Simulation summary

Crystal, Space group, Method, Excess of the least direct gap over the band gap by DD-r2SCANH [eV]
PbMg2O4, Imma, DD-r2SCANH with spin-orbit coupling, 0.00